DFT results

Q: What does r2SCAN+D4 give for W12Po2Se11S11 (P31m)?
A: The magnetic moment is 0.00 μ_B/atom.

Q: What does DFT-r2SCAN give for Co4Pt4Cu (C2/m)?
A: The magnetic moment is 1.02 μ_B/atom.

Task: estimate the DFT-r2SCAN result for tetragonal La2N6V2Zr (#139).
Answer: magnetic moment 0.00 μ_B/atom

Task: estimate the DFT-r2SCAN result for rhombohedral Ac2B15 (#166).
Answer: magnetic moment 0.00 μ_B/atom

Task: estimate the DFT-r2SCAN result for tetragonal Rh4WZn3 (#123).
Answer: magnetic moment 0.00 μ_B/atom

Task: estimate the DFT-r2SCAN result for monoclinic O8Rh2TiZn3 (#12).
Answer: magnetic moment 0.00 μ_B/atom

Task: estimate the DFT-r2SCAN result for trigonal B17Hf10Pt3 (#164).
Answer: magnetic moment 0.00 μ_B/atom

Q: What does DFT-r2SCAN give for trigonal CaC3H3Br2 (#147)?
A: The magnetic moment is 0.00 μ_B/atom.

Task: estimate the r2SCAN+rVV10 result for hexagonal GeHf3N2 (#194).
Answer: magnetic moment 0.00 μ_B/atom

Q: What does DFT-r2SCAN give for Ca8Au3Si12 (Cmmm)?
A: The magnetic moment is 0.00 μ_B/atom.

Task: estimate the DFT-HSE06 result for tetragonal BeCaHP (#129).
Answer: magnetic moment 0.00 μ_B/atom

Q: What does r2SCAN+rVV10 give for hexagonal tantalum carbosulfide (#186)?
A: The magnetic moment is 0.00 μ_B/atom.

Task: estimate the r2SCAN+rVV10 result for tetragonal Al3CsSb2Te2 (#119).
Answer: magnetic moment 0.00 μ_B/atom

Q: What does DFT-HSE06 give for Li4Ba3SrP4 (P-3m1)?
A: The magnetic moment is 0.00 μ_B/atom.

Q: What does DFT-r2SCAN give for hexagonal B4Pb2Zr3 (#187)?
A: The magnetic moment is 0.00 μ_B/atom.

Q: What does DFT-r2SCAN give for monoclinic S24SiZn23 (#8)?
A: The magnetic moment is 0.00 μ_B/atom.

Task: estimate the r2SCAN+rVV10 result for orthorhombic C3Lu2ScY (#17).
Answer: magnetic moment 0.00 μ_B/atom

Q: What does r2SCAN+rVV10 give for tetragonal Ir8KNaSi8Sr3 (#107)?
A: The magnetic moment is 0.00 μ_B/atom.

Task: estimate the HSEsol result for Ag7BeHgIn23As16Se16 (P1).
Answer: magnetic moment 0.00 μ_B/atom

Task: estimate the r2SCAN+rVV10 result for tetragonal AlGeKNi2 (#129).
Answer: magnetic moment 0.00 μ_B/atom

Task: estimate the r2SCAN0 result for monoclinic Al5AuEr6O18 (#4) (remark: 4f moments left out).
Answer: magnetic moment 0.07 μ_B/atom

Q: What does DFT-r2SCAN give for cubic BLaLiPd6 (#216)?
A: The magnetic moment is 0.00 μ_B/atom.

Q: What does DFT-r2SCAN give for Hf12Ti35Ru (Pm)?
A: The magnetic moment is 0.00 μ_B/atom.

Q: What does r2SCAN+U give for monoclinic CaO4V2 (#14)?
A: The magnetic moment is 0.00 μ_B/atom.

Q: What does DFT-r2SCAN give for trigonal Ni2Pd5 (#147)?
A: The magnetic moment is 0.00 μ_B/atom.

Q: What does r2SCAN+rVV10 give for rhombohedral Au3Pb7Pt7Sc3Sn3Zr7 (#160)?
A: The magnetic moment is 0.00 μ_B/atom.

Task: estimate the DFT-r2SCAN result for tetragonal Pt3W (#139).
Answer: magnetic moment 0.00 μ_B/atom

Q: What does r2SCAN+rVV10 give for monoclinic F2H6Li3O6Sb (#12)?
A: The magnetic moment is 0.00 μ_B/atom.

Q: What does DFT-r2SCAN give for monoclinic S4TaTi (#9)?
A: The magnetic moment is 0.00 μ_B/atom.

Task: estimate the r2SCAN+rVV10 result for tetragonal Cs2F2I4Nb (#139).
Answer: magnetic moment 0.00 μ_B/atom

Task: estimate the DFT-r2SCAN result for Tl3Ga9O2S13 (P-6).
Answer: magnetic moment 0.00 μ_B/atom

Q: What does DFT-HSE06 give for Pb15NiS32 (C2)?
A: The magnetic moment is 0.00 μ_B/atom.